DFT results

crystal, symmetry, system, method, remark, result, measured
Cd5HgSe3Te3, P3m1, -, r²SCAN, -, theoretical band gap 0.3 eV, -
orthorhombic Sb2Se3, Pnma, -, DD-r²SCANH, -, theoretical band gap 1.3 eV, "band gap 1.2 eV (orthorhombic, 0 K, approximate)"
Mg4CuZn, I422, -, PBEsol, doubtful, density of states within about 0.2 eV of the Fermi level 0.302 states/eV per atom, -
AgPbSeF, P4/nmm, -1.5% (001) biaxial strain, r²SCAN, -, "energy relative to the unstrained cell 2.564 meV/atom; mean in-plane stress, positive in tension -1.384 GPa", -
Ag2LuGaSe2Te2, C2, -, r²SCAN, -, hole mass (harmonic mean over directions) 0.711 m_e, -
Sr4AsI5, C2/m, -, r²SCAN, -, volume 43 Å³/atom, -
K2BiIO6, Fm-3m, -, HSE06, doubtful: two programs disagree under PBEsol, theoretical smallest direct gap 3.298 eV, -
La2SnPbO2, P4mm, -, HISS, -, highest zone-centre vibration of the computed cell 529.7 cm⁻¹, -
CuAuCdSiTe4, I-4, -, N12, -, volume 29 Å³/atom, -
In4GaAs3Sb2, R3m, at 6 GPa, N12, -, lowest optical phonon at the zone centre (negative if imaginary) 22.73 cm⁻¹, -
Ni3PdTl8, Pm-3m, -, LDA (VWN), doubtful, density of states within about 0.4 eV of the Fermi level 0.531 states/eV per atom, -
FeB2, Pnma, at p = 20 GPa, r²SCAN, -, lowest optical phonon at the zone centre (negative if imaginary) 275.4 cm⁻¹; mean lattice thermal conductivity at 300 K 75.02 W/(m K); mean lattice thermal conductivity at 300 K with a single isotope of each element 78.81 W/(m K), -
RbAuSe, Cmcm, -, r²SCAN, -, static dielectric constant 8, -
HfIrRhIn, I-4m2, -, WC, -, density of states within about 0.2 eV of the Fermi level 0.257 states/eV per atom; mean Fermi velocity 7.406 10⁵ m/s, -
In2Ga4AlP7, Imm2, "ε_[100] = -2%, uniaxial", GFN1-xTB (tight binding), -, "energy relative to the unstrained cell 2.801 meV/atom; uniaxial stress, positive in tension -1.956 GPa", -
Cd4SSe2Te, P3m1, -, Stillinger-Weber (force field), -, lowest optical phonon at the zone centre (negative if imaginary) 44.77 cm⁻¹, -